Formula & Space group & Case & Functional & Energy gap E$_{g}$ of the band structure used, at the HSE06+SOC level [eV] \\
\hline
Al$_{2}$Si$_{2}$O$_{7}$ & No. 15 & - & r²SCAN's bands fitted to HSE06's (with spin-orbit coupling) & 7.19 \\
CdAl$_{4}$Sb$_{4}$S & No. 160 & - & r²SCAN's bands fitted to HSE06's (with spin-orbit coupling) & 1.14 \\
AgAlGeTe$_{4}$ & No. 82 & - & r²SCAN's bands fitted to HSE06's (with spin-orbit coupling) & 0.88 \\
LiCuIn$_{2}$Te$_{4}$ & No. 82 & - & r²SCAN's bands fitted to HSE06's (with spin-orbit coupling) & 1.28 \\
Au$_{4}$GeO$_{4}$ & No. 86 & - & r²SCAN's bands fitted to HSE06's (with spin-orbit coupling) & 1.21 \\
pseudowollastonite-type SrGeO$_{3}$ & No. 15 & - & r²SCAN's bands fitted to HSE06's (with spin-orbit coupling) & 5.28 \\
NaP & P212121 & - & r²SCAN's bands fitted to HSE06's (with spin-orbit coupling) & 1.55 \\
BiSb$_{3}$Se$_{6}$ & No. 11 & - & r²SCAN's bands fitted to HSE06's (with spin-orbit coupling) & 0.55 \\
MgZnS2 & Pna21 & temperature: 900, bands: hse06, carriers: electrons, doping: 19 & r²SCAN's bands fitted to HSE06's (with spin-orbit coupling) & 4.00 \\
SrAg$_{2}$GeS$_{4}$ & No. 23 & - & r²SCAN's bands fitted to HSE06's (with spin-orbit coupling) & 1.42 \\
Mg$_{2}$ZnSeS$_{2}$ & No. 36 & - & r²SCAN's bands fitted to HSE06's (with spin-orbit coupling) & 3.79 \\
double perovskite Ba$_{2}$InTaO$_{6}$ & - & - & r²SCAN's bands fitted to HSE06's (with spin-orbit coupling) & 5.84 \\